With HSE06, we obtain for the H<sub>i</sub>–B<sub>Si</sub> center in beta-Si<sub>3</sub>N<sub>4</sub> (net spin 1 μB at charge -1 and 0 μB at charge -2, in a metastable form at charge -2) (remark: one charge is never the lowest (negative U); it has rearranged away from the named sites; the pair isn't bound at some charges; such energies were too low in their lab check) a vertical emission energy if radiative (electron capture at charge -1) of 0.83 eV, a vertical photoionization energy (electron release from charge -2) of 4.63 eV, a vertical emission energy if radiative (hole capture at charge -2) of 1.14 eV and a vertical photoionization energy (hole release from charge -1) of 4.93 eV.
Calculations on Sb<sub>Ge</sub> in quartz-type GeO<sub>2</sub> with r²SCAN with HSE06 band edges (remark: a further charge may be stable; this method missed its lab check) yield a highest stable charge of 1 e and a lowest stable charge of -1 e.
With r²SCAN ΔSCF on r²SCAN+rVV10 geometries, we obtain for a surface O atom (bonded to H and Si, and to Al of the adsorbate; level with the adsorbate-free surface's top heavy atom) beside intact adsorbed AlMe on (101)-oriented α-cristobalite SiO<sub>2</sub> with a single-silanol surface concentration of 4.9 × 10¹⁴ cm⁻² (coverage 0.61 per nm²) (remark: its lab check passed, but had no case like this) a core-level O 1s binding energy (from the vacuum level of the adsorbate-free surface, calibrated to one measured line) of 539.05 eV, a core-level O 1s binding-energy shift (relative to the substrate's own line) of 1.08 eV, an initial-state part of the O 1s shift (relative to the substrate's own line) of 0.92 eV and a final-state (screening) part of the O 1s shift (relative to the substrate's own line) of 0.16 eV.
Calculations on the surface step with line direction [001] on the (110) plane of RuAl in No. 221 (unreconstructed, one layer high, from the vicinal (210) surface with terraces 6.3 Å wide, lowest-energy edge termination in PBEsol at midway chemical potentials, whose least coordinated atom is Al with 8 neighbours, with 0.5 more Al atoms per period than the crystal and its terraces would have) with PBEsol (remark: such dipoles came out smaller than the few measured ones) yield a step dipole moment per period (positive if it lowers the work function) of 0.238 D.
With r2SCAN, we obtain for a Zn atom (bonded to 4 O; 3.41 Å from the defect) at interstitial H (charge -1; as H on metal; nearest metals Zn at 1.6 Å, Zn at 1.7 Å, In at 3.2 Å, In at 3.4 Å and Zn at 3.4 Å) in amorphous InGaZnO4 of low density (5.53 g/cm³) (remark: not checked against measurements; a learned potential made the glass; usually not the lowest form at this charge; without the cell's charged background, about 0.2 eV higher per unit of positive charge; with the core hole its sign may differ) an initial-state Zn 1s binding-energy shift (relative to its element's mean in the defect-free film) of 0.14 eV and an initial-state Zn 1s binding-energy shift (relative to the same atom without the defect) of -0.04 eV.
Calculations on CF<sub>2</sub>(ads) on clean Co(0001) (coverage 1.19 per nm², intact) with r²SCAN+rVV10 (remark: at best metastable, as a reacted form is lower in r2SCAN+rVV10) yield a net Bader charge on the adsorbate of -0.51 e, a work function change on adsorption of 0.18 eV and a magnitude of the adsorbate's Hirshfeld spin moment of 0.31 μB.
With scalar-relativistic CCSD(T), we obtain for an isolated pair of neutral Zr and Tl atoms (lowest electronic state found, spin-unrestricted) (remark: less sure, as one determinant describes the pair poorly; unlike r2SCAN's) a net number of unpaired spins (2.2 Å apart) of 1 and a net number of unpaired spins (2.6 Å apart) of 3.
With ωB97M-V//ωB97X-D3(BJ), we obtain for the gas-phase dissociation AsOI2 → AsI2 + O (remark: not checked against measurements) a bond dissociation energy at 0 K of 3.35 eV.
Calculations on substitutional Al on an Ga site near the amorphous Al<sub>2</sub>O<sub>3</sub>/amorphous InGa<sub>3</sub>Zn<sub>2</sub>O<sub>8</sub> interface (2.1 Å into the amorphous InGa3Zn2O8 from interface 1) with HISS (remark: one site in one model; shallow levels aren't counted) yield a stable charge across the gap of amorphous InGa3Zn2O8 of 0.00 e.
Calculations on Si substituting for Ga in free-standing monolayer GaS with HSE06 yield a most stable charge with Fermi level in mid gap of 1 e, a highest stable charge of 1 e and a lowest stable charge of -1 e.
Calculations on Ca and Zr co-doped wurtzite AlN (16.7% and 16.7% of cation sites, respectively) ((0001) film at 0% biaxial strain, one quasi-random Al32Ca8Zr8N48 cell) with r²SCAN+rVV10 yield a mean Born effective charge of Al (perpendicular to c) of 2.64 e, a mean Born effective charge of Al (along c) of 2.74 e, a mean Born effective charge of Ca (perpendicular to c) of 2.18 e, a mean Born effective charge of Ca (along c) of 2.25 e, a mean Born effective charge of Zr (perpendicular to c) of 3.78 e and a mean Born effective charge of Zr (along c) of 4.03 e.
Calculations on the gas-phase ion-pair formation e⁻ + InH2(tBu) → InH(tBu)⁺ + H⁻ + e⁻ with PBE0-D3(BJ)//ωB97X-D3(BJ) (remark: not checked against measurements) yield a thermochemical threshold energy at 0 K of 8.21 eV.